Calculated properties

Within rVV10, a sheet of AgCrO3F (space group No. 12) (1L) is found to have a hole mass (harmonic mean over directions) of 1.466 m_e. Within PBEsol, the point defect Zn_{In} in BaInCrF6 (space group No. 156) (1 out of 6) is found to have a calculated widest gap near the Fermi level of 0.810 eV and a calculated gap between filled and empty levels of 0.810 eV.